Computed values

InGaZnO4 in the amorphous phase, H atom (neighbours Zn at 1.73 Å (which has 4 O), Zn at 1.76 Å (4 O), In at 2.35 Å (5 O); nearest O at 2.26 and 2.33 Å) with the most spin in its sphere at interstitial H (charge 0; as H on metal; nearest metals Zn at 1.7 Å, Zn at 1.8 Å, In at 2.4 Å, Zn at 2.5 Å and In at 3.2 Å) by LAK on r2SCAN geometries (remark: a learned potential made the glass; this form is never the stable one in HSE06) -> net s spin on the atom (in its PAW sphere) 0.184 electrons
clean Cu(111) compared with amorphous HfO2 with an OH density of 6.7 nm⁻², initial uptake of (cyclopentadienyl)tris(dimethylamido)hafnium after the inhibitor butanethiol (100 Pa; a full layer wherever it stays), precursor pressure of 10 Pa by transition-state theory on rev-vdW-DF2//r2SCAN+rVV10 (no better than guessing on published processes) (remark: this method missed its lab check on sticking probabilities; first steps on ideal surfaces, not a film's selectivity; one patch of a glass that a learned potential made; this approach missed its lab check on selectivity; uptake on Cu(111) is rough; uptake on HfO2 may be too low) -> log10 of the uptake rate on Cu(111) over that on HfO2 (150 °C) -19.2, log10 of the uptake rate on Cu(111) over that on HfO2 (250 °C) -15.2
Ta(CO)(a) → Ta(a) + CO(a) on the Al3Ta(110) surface terminated by Al by harmonic transition-state theory on r2SCAN+rVV10//rev-vdW-DF2 (remark: the same calculation in rev-vdW-DF2 missed its lab check on barriers) -> log10 of the forward rate constant in s⁻¹ (200 °C) -5.3, log10 of the forward rate constant in s⁻¹ (300 °C) -1.9, log10 of the forward rate constant in s⁻¹ (400 °C) 0.5, log10 of the backward rate constant in s⁻¹ (300 °C, per site at unit coverages) 9.8
wurtzite AlN with Zn on 6.25% of the cation sites and compensating vacancies on 2.08% of the N sites, stress-free, one quasi-random Al45Zn3N47 cell by r2SCAN+rVV10 -> longitudinal sound speed along c at open circuit 10.58 km/s
a-InGaZnO (In:Ga:Zn = 1:2:1), O atom (bonded to 1 In, 1 Ga and 2 Zn at 1.89 to 2.20 Å), melt-quench model no. 1, without defects by r2SCAN with semicore states (remark: such values missed their lab check; a learned potential made the glass) -> quadrupole coupling C_Q of ¹⁷O -2.71 MHz
rhombohedral BaTiO3 [R3m], Cu on Ti's site by G₀W₀@r2SCAN + r2SCAN relaxation energies (remark: less sure for a partly filled d or f shell; the host's gap is unsure; a doubtful quasiparticle; not converged with the cell's size; not checked against measurements) -> transition level above valence band (-2/-3) 3.62 eV
baddeleyite-type hafnium oxide, B_i defect, overall spin moment 1 μB when the defect charge is -2, 0 μB when it is -3, metastable arrangement when it is -3 by DD-r2SCAN (remark: one charge is never the lowest (negative U); the host also self-traps holes; such values missed their lab check) -> vertical emission energy if radiative (hole capture at charge -3) 4.32 eV, vertical photoionization energy (hole release from charge -2) 6.40 eV
La,W co-doped antipolar orthorhombic Pbca HfO2 with 6.25% La and 3.12% W on the cation sites, fully relaxed, single Hf29La2WO64 SQS by PBEsol (remark: not checked against measurements) -> energy relative to the polar Pca21 phase -16.5 meV per formula unit
rutile TiO2 with 3 Ti replaced by Te in a supercell of 8 formula units, single SQS, zero stress, space group C2, ideal rutile axes with a ≤ b by LDA (remark: the same calculation in PBEsol on the r2SCAN+rVV10 structure missed its lab check) -> optical permittivity along a 6.68, optical permittivity along b 6.68, optical permittivity along c 9.42
zinc-blende aluminum antimonide, Ge_Sb defect by HSE06 + a hydrogenic model with r2SCAN's band mass (remark: spin-orbit coupling matters here, and is left out; not checked against measurements) -> transition level above valence band (0/-1) 0.06 eV, transition level below conduction band (0/-1) 1.70 eV
isolated system of one neutral argon atom and one neutral antimony atom, lowest-lying state found, taken as positive with the positive pole at Sb by scalar-relativistic r2SCAN -> dipole moment (3.25 Å apart) -0.53 D, dipole moment (3.5 Å apart) -0.32 D, dipole moment (3.75 Å apart) -0.18 D
Al- and Nb-codoped o-HfO2 (Pca2₁), Al at 3.12% and Nb at 3.12% of the cation sublattice, zero stress, single Hf30AlNbO64 SQS, homogeneous polarization switching via the tetragonal phase by r2SCAN+rVV10 (remark: this method missed its lab check; the tetragonal structure is distorted; real films switch at far lower fields) -> intrinsic coercive field from the path's steepest slope (forward) 15.8 MV/cm, intrinsic coercive field from the path's steepest slope (backward) 15.3 MV/cm
gaseous MoO2I⁻, anion of: iododioxomolybdenum by ωB97M-V//ωB97X-D3(BJ) -> ground-state spin multiplicity 3
Co-doped m-HfO2 (P21/c), 9.38 cat% Co, with 4.69% compensating O vacancies, fully relaxed, single Hf29Co3O61 SQS by LDA (remark: the gap is narrow, which makes responses unsure) -> mean static permittivity (at fixed strain) 16.8, lowest principal static permittivity (at fixed strain) 14.7, middle principal static permittivity (at fixed strain) 17.5, highest principal static permittivity (at fixed strain) 18.2
bare (110)-oriented tungsten surface, surface W atom (bonded to 10 W, and to C and Ru of the adsorbate; 0.1 Å above the adsorbate-free surface's top heavy atom) beside intact adsorbed Ru(EtCp)2, adsorbed at an areal density of 0.88/nm² by r2SCAN ΔSCF on r2SCAN+rVV10 geometries (remark: its lab check passed, but had no case like this; partly dissociated, with a bond stretched by over 18%) -> core-level W 4f7/2 binding energy (from the Fermi level, calibrated to one measured line) 31.34 eV, core-level W 4f7/2 binding-energy shift (relative to the substrate's own line) -0.05 eV, initial-state part of the W 4f7/2 shift (relative to the substrate's own line) 0.04 eV, final-state (screening) part of the W 4f7/2 shift (relative to the substrate's own line) -0.09 eV
iridium [Fm-3m], unsupported (100) film with a thickness of 1.16 nm, made, 6 layers of atoms, upper face decorated with ordered nitrogen adatoms at an areal density of 6.7 nm⁻² by r2SCAN (remark: the adsorbed layer is unstable against desorbing as molecules) -> height of N above the film's highest atom 0.84 Å, shortest distance from adsorbed N to Ir 2.10 Å